SevenNet-0 (machine-learned potential) gives ordered PbS0.5Se0.5 [#166] a second-order elastic constant C44 of 33.54 GPa, a Poisson's ratio ν_H in the Hill approximation of 0.300, a polycrystalline longitudinal elastic wave velocity v_l of 3.107 km s⁻¹, a transverse elastic wave velocity in the polycrystal of 1.660 km s⁻¹ and an elastic Debye temperature θ_D of 180.6 K.
PET-MAD-S 1.6 (machine-learned potential) predicts that Sn2Cu3Ag2Pd [#6] has a Hill shear modulus of 28.35 GPa, an E_VRH of 78.09 GPa, a Poisson's ratio ν_H in the Hill approximation of 0.378, a polycrystalline longitudinal elastic wave velocity v_l of 3.840 km s⁻¹, a transverse elastic wave velocity in the polycrystal of 1.703 km s⁻¹ and an elastic Debye temperature θ_D of 227.4 K.
DFT (PBEsol) predicts that VHfO4 [#7] (under biaxial strain of -2% in the (001) plane) has a DOS near E_F (about ±0.4 eV) of 0.345 states/eV per atom, a spin polarisation near the Fermi level of 96.47 %, a maximum local spin moment of 0.744 μB, an elastic strain energy of 10.14 meV/atom and a mean in-plane stress (negative in compression) of -7.683 GPa.
DFT (PBE) gives Ba3ZrTi2O9 [Cmmm] (+3% uniaxial strain along [100], other dimensions held) an elastic strain energy of 10.07 meV/atom and a tension-positive uniaxial stress of 7.983 GPa.
SevenNet-0+D3(BJ) (machine-learned potential) gives ZnSnO2 [#99] a lowest optical-branch frequency at the BZ center (negative for an imaginary mode) of -144.8 cm-1.
DFT (LDA) gives InVAs2I2 [Cm] (remark: doubtful: it includes the strain energy of another functional's geometry) a ΔH_f of -0.28 eV per atom.
SevenNet-0 (machine-learned potential) predicts that hcp cobalt [#194] ((0001) biaxial strain, ε_∥ = +3.6%, ε_⊥ = 0) (remark: without LO-TO splitting) has a maximum zone-center phonon frequency (no LO-TO splitting) of 257 cm-1.
DFT (PBEsol) gives Mg2BaP2 [#164] a calculated direct gap E_g,dir of 1.726 eV.
SCAN predicts that ordered Si0.125Ge0.875 [#156] has a ΔH_f of 0.02 eV per atom.
DFT (r2SCAN) predicts that Nb5TiN6 [#155] has a mass density of 7.882 g/cm3, a nearest-neighbor distance averaged over all atoms of 2.190 Å, a cell length a of 5.136 Å, a lattice constant c of 16.50 Å and an average distance from the Ti site to its 6 nearest neighbors of 2.187 Å.
PBE+U gives Nb2Fe2Zn2O9 [#9] a cell length a of 9.159 Å, a b lattice parameter of 5.292 Å, a lattice constant c of 14.51 Å and an angle between the a and c axes of the conventional cell of 90.80 deg.
PBE+D3(BJ) gives Sb2S3 (antimony sulfide) [#12] a hole effective mass (harmonic mean over directions) of 0.411 m_0.
DFT (PBEsol) gives PbSi7C8 [#156] (pressure: 20 GPa) a volume change of -8.115 %.
DFT (PBEsol) predicts that NiPtCoAl [#47] (+2% [001] uniaxial strain, lateral dimensions fixed) has a calculated E_gap of 0.00 eV.
HSEsol gives SrZrO3 [Pnma] (-0.75% uniaxial strain along [010]) a calculated E_gap of 5.34 eV.
non-SCC DFTB (tight binding) predicts that beta-cristobalite silica [#122] ((001) biaxial strain, ε_∥ = +1%, ε_⊥ = 0) has an elastic strain energy of 0.428 meV/atom and a mean in-plane stress (negative in compression) of 0.473 GPa.
DFT (PBE) gives MoGeSi [#107] an average volume per atom of 14.5 A^3/atom.
DFT (PBEsol) predicts that ZrGeO4 (zirconium germanate) [#113] has a compression modulus of 212 GPa. When ZrGeO4 (I41/a) is measured, the bulk modulus is 238 GPa.
DFT (LDA) gives HfPtS4 [P2/m] (remark: doubtful: it includes the strain energy of another functional's geometry) a ΔH_f of -1.02 eV per atom.
DFT (LDA) predicts that InScY2N4 [#166] has a cell length a of 3.327 Å, a lattice constant c of 31.88 Å, a mass density of 6.415 g/cm3 and a nearest-neighbor distance averaged over all atoms of 2.318 Å.
r2SCAN+D3(BJ) gives ordered GaAs0.5Sb0.5 [#156] (in the In2AsSb lattice) a calculated E_gap of 0.00 eV. Experimentally, unstrained GaAs0.5Sb0.5 (alloy, F-43m) has a band gap of 0.81 eV.
PET-OMAD-S (machine-learned potential) predicts that Ta5Ge3 [#140] has an average volume per atom of 16.3 A^3/atom.
HSE06@PBE gives AlNbO4 [P-4m2] a calculated E_gap of 4.24 eV.
DFT (PBE) predicts that NbTaC [#164] has a calculated E_gap of 0.00 eV.